With r2SCAN+rVV10, we obtain for In2USnSe4 in P2/m an enthalpy of formation of -0.78 eV/atom. Calculations on ZrNi2Zn3 in P6/mmm with r²SCAN yield an enthalpy of formation of -0.36 eV/atom. Calculations on Tl2Ce2NpS6 in C2/m with r2SCAN+rVV10 yield an enthalpy of formation of -1.69 eV/atom. Calculations on Sr2Ca2Zn3 in R-3m with r²SCAN yield an enthalpy of formation of -0.14 eV/atom. With r2SCAN+rVV10, we obtain for Ba4SnTe5 in I4/mmm an enthalpy of formation of -1.70 eV/atom. With r2SCAN+rVV10, we obtain for Cs2PbNpS4 in P2/m an enthalpy of formation of -1.49 eV/atom. Calculations on NaInCr4S8 in F-43m with r²SCAN yield an enthalpy of formation of -1.05 eV/atom. Calculations on Rb2LiAlF6 in R-3m with r²SCAN yield an enthalpy of formation of -3.47 eV/atom. With r²SCAN, we obtain for VFe2Pd5 in Pbam an enthalpy of formation of -0.20 eV/atom. With r²SCAN, we obtain for MgTiAu2 in Pmmm an enthalpy of formation of -0.52 eV/atom. Calculations on La2Ni4Ge3Sb in P-4m2 with r²SCAN yield an enthalpy of formation of -0.68 eV/atom. With r²SCAN, we obtain for Sn in Pm-3m an enthalpy of formation of 0.14 eV/atom. Experiment gives Sn (grey, Fd-3m) a formation enthalpy of -2.09 kJ/mol (298 K, relative to white Sn). Calculations on Pd5Pt4Ge4 in I4/m with r²SCAN yield an enthalpy of formation of -0.42 eV/atom. Calculations on CsGaF4 in P4/mmm with r²SCAN yield an enthalpy of formation of -3.02 eV/atom. With r²SCAN, we obtain for Y2AgGe2 in C2/m an enthalpy of formation of -0.75 eV/atom. Calculations on MnTiVSe2S2 in Cm with r²SCAN yield an enthalpy of formation of -1.26 eV/atom.